NH* + O* → OH* + N* on CoAl (110), mixed Al–Co terminated surface
functional: rev-vdW-DF2
remark: this method missed its lab check
ΔE‡ from the separately adsorbed reactants: 1.42 eV